An In atom (bonded to 5 O and 1 H; to 6 O without the defect; 1.89 Å from the defect) at interstitial H (charge -1; as H on metal; nearest metals Zn at 1.7 Å, In at 1.9 Å, Zn at 2.9 Å, In at 2.9 Å and In at 3.4 Å) in reduced-density amorphous InGaZnO$_{4}$ (ρ = 5.53 g cm⁻³) was studied in r2SCAN (remark: not checked against measurements; a learned potential made the glass; usually not the lowest form at this charge; without the cell's charged background, about 0.2 eV higher per unit of positive charge; with the core hole its sign may differ), where its initial-state In 1s core-level binding energy shift relative to the In average in the defect-free film equals 0.17 eV and its initial-state chemical shift of the In 1s XPS binding energy from the same atom's defect-free value equals 0.04 eV.